As₂Te₃(100) covered by Rh₂P(111)
functional: r²SCAN+rVV10 with HSE06 band edges
remark: this method failed a lab check: a barrier's change between two metals on one substrate
electron barrier: 0.325 eV
hole barrier: 0.341 eV

P4/mmm CoPt(001) on I-42m Cu2CdSiTe4(001)
functional: r²SCAN+rVV10 with HSE06 band edges
remark: this method failed a lab check: a barrier's change between two metals on one substrate
electron barrier: 0.810 eV
hole barrier: 0.329 eV

interface between Cu₃Au(111) and Nb₂O₅(100)
functional: r²SCAN+rVV10 with HSE06 band edges
electron barrier: 0.356 eV

IrO2 on CdSe(0001)
functional: r²SCAN with HSE06 band edges
remark: this method failed a lab check: a barrier's change between two contacts on one III–V crystal; this method failed a lab check: a barrier's change between two nitrides or other such compounds on Si or Ge
electron barrier: 0.175 eV
hole barrier: 1.24 eV

SrIn₂P₂(101̄0) covered by LiPb(112̄0), coincidence cell 4
functional: r²SCAN+rVV10 with HSE06 band edges
remark: this method failed a lab check: a barrier's change between two metals on one substrate
electron barrier: 1.30 eV
hole barrier: -0.293 eV

MgO(100) covered by Li(110)
functional: r²SCAN+rVV10 with HSE06 band edges
remark: this method failed a lab check: a barrier's change between two metals on one substrate
electron barrier: 1.71 eV
hole barrier: 4.98 eV

cubic CdSe(110) covered by ZrMo₂(110)
functional: r²SCAN+rVV10 with HSE06 band edges
remark: this method failed a lab check: a barrier's change between two metals on one substrate
electron barrier: -0.312 eV
hole barrier: 1.70 eV

1T-TaSe₂/1L-SnS₂
functional: r²SCAN+rVV10 with HSE06 band edges
remark: this method failed a lab check: a barrier's change between two contacts, against spectra
electron barrier: 0.297 eV
hole barrier: 2.17 eV

Y₃Al₅O₁₂(110) covered by Nb(110)
functional: r²SCAN+rVV10 with HSE06 band edges
remark: this method failed a lab check: a barrier's change between two metals on one substrate
electron barrier: 1.78 eV
hole barrier: 4.47 eV

film of IrSi on SiGe(110)
functional: r²SCAN with HSE06 band edges
electron barrier: 0.784 eV
hole barrier: 0.250 eV

cubic PbTiO₃(100) covered by YAg(100)
functional: r²SCAN+rVV10 with HSE06 band edges
remark: this method failed a lab check: a barrier's change between two metals on one substrate
electron barrier: -0.0716 eV
hole barrier: 2.78 eV

LaOS(110) covered by ZrGe₂(001)
functional: r²SCAN+rVV10 with HSE06 band edges
remark: this method failed a lab check: a barrier's change between two metals on one substrate
electron barrier: 2.32 eV
hole barrier: 0.195 eV

Al(111)/1L-α-In₂Se₃ (tetrahedral In down)
functional: r²SCAN+rVV10 with HSE06 band edges
remark: this method failed a lab check: a barrier's change between two contacts, against spectra
electron barrier: 0.211 eV
hole barrier: 1.33 eV

BiTaO₄(010) covered by Mo₂N(101)
functional: r²SCAN+rVV10 with HSE06 band edges
remark: this method failed a lab check: a barrier's change between two metals on one substrate
electron barrier: 1.34 eV
hole barrier: 2.87 eV

tetragonal HfO₂(001) covered by cubic TaN(100)
functional: r²SCAN+rVV10 with HSE06 band edges
remark: this method failed a lab check: a barrier's change between two metals on one substrate
electron barrier: 1.17 eV
hole barrier: 5.14 eV

cubic La₂O₃(110) covered by Co₂AlSi₂(112̄0)
functional: r²SCAN+rVV10 with HSE06 band edges
remark: this method failed a lab check: a barrier's change between two metals on one substrate
electron barrier: 1.97 eV
hole barrier: 2.94 eV